Computed values

LAK gives the K₂CdSbH(100) surface [P2₁/m] (7.1-Å-thick slab) an electron affinity χ of 1.1 eV. hybrid DFT (HSE06) gives a zirconium-on-zinc substitution in chalcopyrite zinc tin arsenide (site fraction 1/8) a calculated maximum gap around the Fermi energy of 0.730 eV and a calculated ε(lowest unoccupied) − ε(highest occupied) of 0.000 eV. Measurements on undoped ZnSnAs2 (chalcopyrite, I-42d) find a band gap of 0.73 eV (at Γ). DFT (r2SCAN) predicts that a neutral Pt-on-Si antisite in CaPt2GeSi [P4/nmm] (30-atom cell) has an average displacement of first-nearest-neighbor atoms away from the defect site of 0.221 Å and a largest host-atom relaxation distance of 0.258 Å. DFT (r2SCAN) gives KCu₄S₃ [P4/mmm] an electronic density of states near the Fermi level (within about 0.4 eV) of 0.510 states/eV per atom. DFT (r2SCAN) predicts that a neutral vacancy on the chromium sublattice in Na₂CrO₄ (sodium chromate) [I4̄2m] (simulation box of 28 atoms) has a total magnetic moment per cell of 6 μB and a maximum spin magnetic moment on a single atom of 1.427 μB. SevenNet-0 (machine-learned potential) gives Sn2NiF6 [P-3] (remark: doubtful: it relaxed to a cell whose proportions differ from the given one's by over 8%) a shear modulus (VRH average) of 16.48 GPa, a Young's modulus (Voigt–Reuss–Hill average) of 42.18 GPa, a C11 of 72.28 GPa, a C12 of 28.35 GPa, a C13 of 15.46 GPa and a C33 of 40.39 GPa. DD-PBE0 gives a nitrogen-on-sulfur substitution (site 2 of 3) in Pb₆S₅Se [P3̄m1] (site fraction 1/15) a calculated maximum gap around the Fermi energy of 0.405 eV. DFT (LDA) gives the (311) facet of MoO₂ (molybdenum dioxide) [Fm3̄m] (8.9-Å-thick slab) (remark: doubtful) a maximum spin magnetic moment on a single atom of 0.756 μB. r2SCAN+rVV10+SOC predicts that a neutral vacancy on the iridium sublattice in MgIrZn₂O₆ [R3] (pure-element reservoirs, 40-atom supercell) has a formation energy E_f of 8.9 eV. hybrid DFT (HSE06) gives the (11-20) surface of YInSe2 [R3m] (6.1 Å film) a calculated band gap of 2.0 eV. DFT (r2SCAN) gives the Rh2O3(II)-type gallium oxide(100) surface (11.0-Å-thick slab) an ionization potential (IP) of 6.8 eV. EAM (force field) gives Ni₃PtPd₃Al [C2/c] an aggregate shear-wave velocity VS of 2.130 km/s and a Debye temperature (elastic) of 299.3 K.